DFT results

1. Cd4STe3 [Cm]: r2SCAN+SOC formation energy -0.60 eV/atom